Computed values

stannite Cu₂ZnGeSe₄ (+3% uniaxial strain parallel to [110]) was studied in GAM, where its ΔE vs. the undeformed cell equals 4.000 meV/atom and its σ_uniaxial (tensile > 0) equals 1.846 GPa.